Computed values

formula	symmetry	case	functional	remark	result
In3PAs2	P3m1, No. 156	(0001)-plane biaxial strain: +3%, cell clamped out of plane	DFT-PBE	-	average nearest-neighbor distance ⟨dNN⟩ 2.667 Å; shortest center-to-vertex distance in the P coordination polyhedron 2.609 Å; maximum distance from P to its first-shell neighbors 2.682 Å
InGaO3	R-3, No. 148	-2.4% [1-100] uniaxial strain, lateral dimensions fixed	DFT-PBE	-	average nearest-neighbor distance ⟨dNN⟩ 1.988 Å; shortest center-to-vertex distance in the O coordination polyhedron 1.955 Å; maximum distance from O to its first-shell neighbors 2.299 Å
δ-AuSn	P63/mmc	+3% shear strain between [0001] and [11-20]	DFT-PBEsol	-	average nearest-neighbor distance ⟨dNN⟩ 2.800 Å; shortest center-to-vertex distance in the Au coordination polyhedron 2.771 Å; maximum distance from Au to its first-shell neighbors 2.893 Å
WSe2	-	free-standing 2D crystal, same cell size and shape as WS2	DFT-PBE	-	average nearest-neighbor distance ⟨dNN⟩ 2.526 Å; separation of the outermost nuclei along the surface normal 3.463 Å; ⟨d⟩ from the Se site to its 3 NNs 2.526 Å
ScGaO3	R3c, No. 161	same cell size and shape as InGaO3	DFT-PBEsol	-	average nearest-neighbor distance ⟨dNN⟩ 1.985 Å; ⟨d⟩ from the Sc site to its 6 NNs 2.138 Å
Mg3ZnO4	R-3m	-3% biaxial strain in the (0001) plane, other dimensions held	DFT-PBE	-	average nearest-neighbor distance ⟨dNN⟩ 2.083 Å; shortest center-to-vertex distance in the O coordination polyhedron 2.070 Å; maximum distance from O to its first-shell neighbors 2.129 Å
Rb4GaVF12	P-3m1, No. 164	+3% [0001] uniaxial strain, lateral dimensions fixed	DFT-PBEsol	-	average nearest-neighbor distance ⟨dNN⟩ 2.050 Å; shortest center-to-vertex distance in the Rb coordination polyhedron 2.699 Å; maximum distance from Rb to its first-shell neighbors 2.961 Å
Sc2AlIn3N6	C2/m, No. 12	[100]–[010] shear strain: +2.25%	DFT (r2SCAN)	-	average nearest-neighbor distance ⟨dNN⟩ 2.179 Å; shortest center-to-vertex distance in the Sc coordination polyhedron 2.212 Å; maximum distance from Sc to its first-shell neighbors 2.272 Å
TiWS2Se2	-	free-standing 2D crystal	DFT-PBE	-	average nearest-neighbor distance ⟨dNN⟩ 2.462 Å; separation of the outermost nuclei along the surface normal 3.271 Å; lattice parameter along the a axis 3.309 Å; unit cell dimension b 5.829 Å; ⟨d⟩ from the Ti site to its 6 NNs 2.497 Å
SnSi11	P-4m2, No. 115	(001)-plane biaxial strain: +3%, cell clamped out of plane	DFT-PBEsol	-	average nearest-neighbor distance ⟨dNN⟩ 2.427 Å; shortest center-to-vertex distance in the Si coordination polyhedron 2.408 Å; maximum distance from Si to its first-shell neighbors 2.577 Å
Ba2TiSnO6	Pmm2	+1.6% uniaxial strain along [001], other dimensions held	DFT (r2SCAN)	-	average nearest-neighbor distance ⟨dNN⟩ 2.144 Å; shortest center-to-vertex distance in the Ti coordination polyhedron 1.826 Å; maximum distance from Ti to its first-shell neighbors 2.041 Å
Mn2SeTe	-	sheet	DFT-PBEsol	not the ground state	average nearest-neighbor distance ⟨dNN⟩ 2.399 Å; separation of the outermost nuclei along the surface normal 3.584 Å; lattice parameter along the a axis 3.790 Å; ⟨d⟩ from the Mn site to its 7 NNs 2.522 Å